Simulation summary

Compound, Space group, System, Theory, Remark, Result
aqueous cleavage of the Ge-H bond of GeH(GeH3)2-H (a cluster model of germanium) by OH⁻ with N(CH3)4⁺, -, "3 further explicit waters, etchant at 1 mol/L, its parts already together, direct path with no adduct", ωB97M-V/C-PCM//B3LYP-D4, "this method missed its lab check; in ωB97M-V/SMD it lies below a neighboring minimum, so is no barrier from that side", "relative free energy of the second transition structure (H transfer) at 25 °C, with the sum of the isolated reactants set to zero 107.3 kJ mol⁻¹"
h-boron nitride, No. 194, "H–vacancy defect pair (H_{i}–V_{B}), at the measured lattice, charge -1, spin 1/2, about C2v symmetry", PBEsol on HSE06 geometries, -, total spin population on the B atoms 0.04 electrons; total spin population on the H atoms 0.03 electrons; total spin population on the N atoms 0.93 electrons
gas-phase reaction Zn(OtBu)2 + NH3 → Zn(NH2)(OtBu) + tBuOH, -, -, transition-state theory on ωB97M-V//PBE0-D3(BJ), not checked against measurements; the saddle lies below the separated products; the reactants first form a complex; the barrier from the reactants' complex may be much higher, log10 of the reaction frequency per molecule (s⁻¹) in 100 Pa of co-reactant at 200 °C 2.1; log10 of the reaction frequency per molecule (s⁻¹) in 100 Pa of co-reactant at 300 °C 2.1; log10 of the reaction frequency per molecule (s⁻¹) in 100 Pa of co-reactant at 400 °C 2.1
elemental silicon-I, -, "Al in an interstitial position, charge +1", r²SCAN, such values missed their lab check; one k-point can split like atoms by about 0.3 eV; the frozen core may make Si's shifts 10 to 20% too large, "Si 2p ΔBE (initial state, defective minus perfect crystal, 4-atom average at 2.5 Å from the defect center) 0.75 eV; Si 2p ΔBE (initial state, defective minus perfect crystal, 6-atom average at 2.8 Å from the defect center) 0.64 eV; Si 2p ΔBE (initial state, defective minus perfect crystal, 5-atom average at 4.5 Å from the defect center) 0.31 eV"
Si(001)-(2×1) with all other surface sites capped by H, -, "reaction H* + Cl* → HCl(g) (recombinative desorption) at the two atoms of one dimer (Si-H and Ge-Cl), 2.36 nm² cell", rev-vdW-DF2//r2SCAN+rVV10, not checked against measurements, "E_rxn to fully separated products 2.23 eV; ΔE(ads. products), pre-desorption reaction energy 2.13 eV; desorption energy E_des (gaseous product) 0.10 eV"
bixbyite In2O3, Ia-3, "Pd on In's site, S6-symmetric In site, charge +1, no free-carrier scattering, 1e20 defects/cm³", r2SCAN + T-matrix and Boltzmann transport, this method missed its lab check on dopants that give free carriers; the defect's scattering is probably a little low, ⟨τph-def⁻¹⟩ at 0.5 THz 0.018 ns⁻¹; ⟨τph-def⁻¹⟩ at 1 THz 0.24 ns⁻¹; ⟨τph-def⁻¹⟩ at 1.5 THz 1.0 ns⁻¹; ⟨τph-def⁻¹⟩ at 2 THz 3.1 ns⁻¹; ⟨τph-def⁻¹⟩ at 3 THz 21 ns⁻¹; ⟨τph-def⁻¹⟩ at 4 THz 34 ns⁻¹
third transition state in the aqueous cleavage of the Ge-O bond of Ge(OH)3-OGe(OH)3 (a cluster model of GeO2) by water, -, "3 further explicit waters, in pure water, associative path; at this point: H transfer", B3LYP-D4/C-PCM, -, Ge–O distance to the leaving group 2.052 Å; magnitude of the imaginary frequency ν‡ 624 cm-1
InAs(110) surface without adsorbates, -, "reaction SiMe3(NMe2) → SiMe3* + NMe2* (dissociative adsorption), 1.57 nm² cell", rev-vdW-DF2//r2SCAN+rVV10, not checked against measurements, "energy of adsorption before reaction, with negative values for bound states -0.88 eV; overall reaction energy, from the separated reactants to the product -0.11 eV"
reaction Al(CH3CH(CH2)CH3)3Cl* + Cu* → Al(CH3CH(CH2)CH3)2Cl* + Cu(CH3CH(CH2)CH3)* on Al-terminated θ-CuAl2(001), -, -, harmonic transition-state theory on r2SCAN+rVV10//rev-vdW-DF2, "the same calculation in rev-vdW-DF2 missed its lab check on barriers; the surface itself rearranges; the saddle is only one stage's, and another may be higher; DFT didn't follow the whole path; the saddle is mainly another motion than the bond's breaking", "lg(kf/s⁻¹) at 200 °C, site-normalised, unit coverages 7.9; lg(kf/s⁻¹) at 300 °C, site-normalised, unit coverages 8.9; lg(kf/s⁻¹) at 400 °C, site-normalised, unit coverages 9.5"
reaction Al(CH2CHCH2)(N(CH3)2)2* → Al(N(CH3)2)2* + CH2CHCH2* on Al/Ir-terminated IrAl(110), -, -, optB88-vdW//rev-vdW-DF2, the same calculation in rev-vdW-DF2 missed its lab check, activation energy (Ea) relative to the adsorbed reactant state 0.84 eV; transition-state energy referenced to the vapor-phase reactant -2.83 eV
CHOH/Mo(111) adsorption system, -, -, r2SCAN+rVV10//rev-vdW-DF2, the same calculation in rev-vdW-DF2 missed its lab check, "ΔEf (vs. CH4(g), H2O(g), H2(g)) 1.13 eV"
gaseous VCl4, -, name: vanadium tetrachloride, ωB97M-V//ωB97X-D3(BJ), "not checked against measurements; unsure, as CCSD(T) disagrees", ionization energy without geometry relaxation 9.72 eV; IE_ad 9.51 eV; adiabatic electron affinity (AEA) 4.28 eV; anion VDE 4.71 eV
nickel monosilicide, No. 62, Pt atom occupying a Ni lattice site, RPBE + defect scattering theory, not checked against measurements, direction-averaged residual resistivity per atomic percent in the dilute limit 1.81 μΩ cm per at.%
bare Ir(111) slab, -, "reacted Ru(EtCp)2 (split into C14H17Ru (on Ir) and H (on Ir)), coverage 0.98 per nm²", r2SCAN on r2SCAN+rVV10 geometries, other products may be lower, surface work function in the presence of the adsorbate 3.74 eV
the reaction AlH(CH3)2* + TaI5* → AlH(CH3)2I* + TaI4* on Al-terminated Al3Ta(110), -, -, RPBE//rev-vdW-DF2, "only an estimate, as no saddle converged", activation energy Ea (reference: reactants adsorbed separately) 0.91 eV
polar Pca2₁ HfO2 containing La on 12.5% of cation sites together with compensating O-site vacancies on 3.12% of O sites, -, "(001) film at -2% biaxial strain, one quasi-random Hf28La4O62 cell", r2SCAN+rVV10, the polar phase is strongly distorted, "cell volume normalised by the number of cation sites 33.64 Å^3; average polar distortion amplitude per anion, measured from the fluorite positions 0.181 Å; mean in-plane stress (tensile positive) -8.1 GPa"